| Formula | Symmetry | Case | Theory | Density of states within about 0.4 eV of the Fermi level [states/eV per atom] |
|---|---|---|---|---|
| AlPt2TiSr | I-4m2, tetragonal | neutral Al on the Ti site (Al_Ti), supercell size: 25 atoms | v2-sregTM | 0.761 |